Calculated properties

At the PET-OMat-S (machine-learned potential) level, a Cd_Ga center (site 3 of 3) in triclinic AlGa3As2P2 in P1, no. 1 (1 in 12) shows a substitution energy E_sub of 0.99 eV.
At the LDA level, the (001) surface of Al4SiO8 in C2/m (7.4 Å film) shows an electron affinity of 4.64 eV.
At the HSE06@PBE level, rhombohedral CdP2SnS6 in R-3, no. 148 shows a calculated bandgap energy of 2.12 eV.
At the PBE+D3(BJ) level, a Hg_In center (site 1 of 3) in trigonal ordered In0.75Ga0.25S in P3m1, no. 156 (1 in 12) (remark: doubtful) shows a substitution energy E_sub of 1.47 eV.